{"formula": "indium gallium zinc oxide", "sg": "R3m", "case": "La_Zn, ordered cell, defect charge +1", "xc": "HSE06", "remark": "its small supercell probably lowers the symmetry", "minimum principal value of the onsite force-constant tensor Φ_ii of the lanthanum atom [eV/Å²]": 14.9, "middle eigenvalue of the on-site force-constant matrix of La [eV/Å²]": 15.1, "on-site IFC of La (stiffest axis) [eV/Å²]": 22.0}